Computed values

| crystal | system | theory | remark | E_t − E_v (+1/0), a-HfO2 [eV] |
|---|---|---|---|---|
| Ge_Hf defect near the interface between amorphous HfO2 and the amorphous SiO2 beneath it | a-HfO2 side, 0.1 Å from interface 2, site with 7 O nearest neighbors | r²SCAN | one site in one model; one charge is only metastable; the glass itself may hold the carrier; not converged with the cell's size; the same calculation in HSE06 missed its lab check | -0.75 |